[DFT (LDA)] ordered ZrS1.5Se0.5 in P3m1: electron band mass = 0.62 m0
[PBE+D3(BJ)] ordered In0.25Ga0.75Se0.75S0.25 in P3m1, biaxial ε∥ = +1.5%, (0001) plane: electron band mass = 0.10 m0
[vdW-DF-cx] MgCdZn2O4 in Amm2: electron band mass = 0.18 m0
[DFT-PBEsol] ordered Sc0.5Al0.5N in R3m: electron band mass = 1.76 m0
[DFT-PBEsol] ordered Ba0.5Sr0.5InAs in Pm: electron band mass = 0.35 m0
[DFT-r2SCAN] LaYLu2O6 in Pm: electron band mass = 0.65 m0
[DFT-PBEsol] ordered In0.4Ga0.6P in C2: electron band mass = 0.07 m0
[DFT-PBEsol] CuInGeS4 in I-4: electron band mass = 0.19 m0
[DFT-PBEsol] cadmium sulphide in P63mc, fixed CdSe cell: electron band mass = 0.10 m0; vs measured: unstrained CdS (P63mc): electron mass = 0.2 m_e (at Γ)
[RPBE] rubidium cadmium fluoride in Pm-3m, biaxial ε∥ = -0.75%, (110) plane: electron band mass = 0.45 m0
[DFT-PBE] K2TaNbO6 in P4mm, +2% biaxial strain in the (001) plane, other dimensions held (remark: doubtful): electron band mass = 0.44 m0
[DFT-PBE] rutile germania, +1.6% uniaxial strain parallel to [100]: electron band mass = 0.21 m0
[PBE+D3(BJ)] GaS in R-3m, +1.2% biaxial strain in the (0001) plane: electron band mass = 0.18 m0
[DFT-PBEsol] Pb6SeTe5 in C2/m, biaxial ε∥ = +2.4%, (100) plane: electron band mass = 0.13 m0
[DFT-PBE] Mg3Zn4O7 in R3m, ordering with R3m symmetry, 29% of pairs unlike: electron band mass = 0.24 m0
[PBE+D3(BJ)] ordered AlSe0.75S0.25 in P3m1, +2.4% biaxial strain in (0001), no Poisson relaxation: electron band mass = 0.47 m0
[LAK] LaHfNO2 in I212121: electron band mass = 0.68 m0
[GFN1-xTB (tight binding)] alpha-silicon nitride in P31c: electron band mass = 0.88 m0; vs measured: Si3N4 (amorphous): electron mass = 0.5 m_e (film, approximate value)
[DFT-PBEsol] paraelectric lithium niobate in R-3c, under an applied pressure of 16 GPa: electron band mass = 0.61 m0
[BLYP] Sr3AsSb in Pm-3m, at 1.5 GPa (remark: doubtful: the gap is so narrow that the bands may be inverted): electron band mass = 0.03 m0
[DFT-PBE] Li2TaVO6 in R-3: electron band mass = 0.64 m0
[DFT-PBEsol] Sc2GaAlO6 in P-6m2, -0.75% uniaxial strain along [1-100]: electron band mass = 0.55 m0
[MS2] W3MoO12 in I4mm, +1.6% uniaxial strain along [001] (remark: doubtful): electron band mass = 0.24 m0
[DFT-r2SCAN] Cu2GaAlO4 in P-3m1: electron band mass = 0.57 m0